{"formula": "Mo(CH2CHCH2)Cp(CO)2 adsorbed on Mo(111)", "xc": "rev-vdW-DF2", "remark": "some starts fell apart, so it may be short-lived", "shortest bond from adsorbate Mo to surface Mo [Å]": 2.75, "shortest bond from adsorbate C to surface Mo [Å]": 2.14, "shortest bond from adsorbate H to surface Mo [Å]": 1.93, "shortest bond from adsorbate O to surface Mo [Å]": 2.12, "longest C-C bond length within the adsorbate [Å]": 1.53, "longest Mo-C bond length within the adsorbate [Å]": 2.42}